Computed values

surface reaction of acac ligands with adsorbed N2H4 to adsorbed Hacac and NH2NH on Ru(10-11), Hacac: acetylacetone (enol), acac: acetylacetonate
functional: harmonic transition-state theory on r2SCAN+rVV10//rev-vdW-DF2
remark: the same calculation in rev-vdW-DF2 missed its lab check on barriers; the barrier may be too low, as DFT didn't follow the whole path
log10 of the forward rate constant in s⁻¹ (200 °C, per site at unit coverages): 3.4
log10 of the forward rate constant in s⁻¹ (300 °C, per site at unit coverages): 5.1
log10 of the forward rate constant in s⁻¹ (400 °C, per site at unit coverages): 6.2
log10 of the backward rate constant in s⁻¹ (300 °C, per site at unit coverages): 5.4

reaction MoOCl3* + B* → MoOCl2* + BCl* on the Mo(110) surface
functional: harmonic transition-state theory on rev-vdW-DF2
remark: this method missed its lab check on barriers; only an estimate, as no saddle converged
log10 of the forward rate constant in s⁻¹ (200 °C, per site at unit coverages): 1.6
log10 of the forward rate constant in s⁻¹ (300 °C, per site at unit coverages): 3.7
log10 of the forward rate constant in s⁻¹ (400 °C, per site at unit coverages): 5.2
log10 of the backward rate constant in s⁻¹ (300 °C, per site at unit coverages): 5.8